According to DFT (PBE), Cu2InAlO4 (P2/m) has a formation energy of -1.50 eV/atom.
According to PET-MAD-S 1.6 (machine-learned potential), BaCaF4 (P4/mmm) has a formation energy of -4.18 eV/atom.
According to DFT (PBEsol), In5GaSb6 (P-4m2) has a volume of 33.7 Å³/atom.
According to SevenNet-0+D3(BJ) (machine-learned potential), K2HgF4 (I4/mmm) (remark: without LO-TO splitting) has a highest zone-center phonon frequency of 396 cm-1.